DFT results

Formula; Space group; Case; observed; Theory; Remark; ΔHf [eV per atom]
Ag₂ZrWS₆ (silver zirconium tungsten sulfide); R3, #146; -; -; rev-vdW-DF2; doubtful: it includes the strain energy of another functional's geometry; -0.68
GeSi5C6; P3m1; -; -; r²SCAN+SOC; -; -0.23
ordered HgS₀.₅Se₀.₅; P3m1, #156; -; -; MACE-MPA-0 (machine-learned potential); -; -0.17
GaBNSb; R3m, #160; -; -; PET-MAD-S 1.6 (machine-learned potential); doubtful: it includes the strain energy of another functional's geometry; 0.01
ordered In₀.₅Ga₀.₅N; P3m1, #156; -; -; PET-MAD-S 1.6 (machine-learned potential); -; -0.32
Ti-Nb compound TiNb; Pmm2, #25; -; -; PBEsol; -; 0.12
SnGa₂Te₄ (tin gallium telluride); -; 2D sheet; -; PET-OMat-S (machine-learned potential); -; -0.20
ordered Zr₀.₅Ti₀.₅O₂; P4̄m2, #115; -; ZrTiO4 (Pbcn): formation enthalpy -2024.1 kJ/mol (298 K); LDA; -; -3.53